Calculated properties

| crystal | symmetry | system | functional | remark | result | experimental value |
|---|---|---|---|---|---|---|
| trigonal CdSb2 (cadmium antimonide) | P-3m1 | - | PET-MAD-S 1.6 (machine-learned potential) | - | incompressibility 42 GPa | - |
| orthorhombic CaPtPb2O6 (calcium platinum lead oxide) | Cmmm | - | HSE06 | - | cell volume per atom 14 Å³ per atom | - |
| orthorhombic PbSi4C | Imm2 | -1.2% [010] uniaxial strain | r2SCAN | doubtful: the k-mesh, or the interpolation on it, may be too coarse | a-axis length 3.471 Å; lattice constant c 17.23 Å; d_min(C–first shell) 1.964 Å; longest center-to-vertex distance in the C coordination polyhedron 1.964 Å | - |
| TiCuAl | Immm | on the lattice of TiAuAl | r2SCAN | - | electronic density of states near the Fermi level (within about 0.2 eV) 0.905 states/eV per atom; direction-averaged ωp 3.919 eV; direction-averaged ρλ 11.08 10⁻¹⁶ Ω m² | - |
| tetragonal ZrHfGe2O8 | I-4m2 | +3% (100) biaxial strain, out-of-plane dimension fixed | r2SCAN+D3(BJ) | - | direction-averaged optical dielectric constant 4.166; long-wavelength refractive index n∞ averaged over polarisation directions 2.041 | - |
| tetragonal Mn2FeOsSi8 (manganese iron osmium silicide) | I4/mmm | - | optB86b-vdW+SOC | doubtful: it includes the strain energy of another functional's geometry | ΔE_mix vs. P4/mmm MnFeSi4 and P4/mmm MnOsSi4 7.589 meV per atom | - |
| cubic In4AsP3 | Pm-3m | - | GFN1-xTB (tight binding) | - | transverse acoustic velocity vT in polycrystalline form 2.594 km/s; elastic-constant Debye temperature TD 318.8 K | - |
| orthorhombic Fe4Y2Si3Ge | Amm2 | -2.4% equibiaxial strain in (001) | PBEsol | - | minimum optical phonon frequency ω_min at the Γ point (imaginary modes negative) 97.27 1/cm | - |
| CuGaAl | F-43m | - | MACE-MPA-0 (machine-learned potential) | without LO-TO splitting | top zone-centre optical mode 224 1/cm | - |
| tetragonal LaNbS4 (lanthanum niobium sulfide) | I4_1/a | - | HSE06 | - | calculated VBM–CBM gap 2.1 eV | - |
| monoclinic Na2LaBiTe4 (sodium lanthanum bismuth telluride) | P2/m | - | r2SCAN | without LO-TO splitting | top zone-centre optical mode 153 1/cm | - |
| Ca3V2O8 | C2/m | - | N12 | - | calculated VBM–CBM gap 3.3 eV | Ca3V2O8 (R3c): optical gap = 3.5 eV (fundamental absorption boundary, optical absorption) |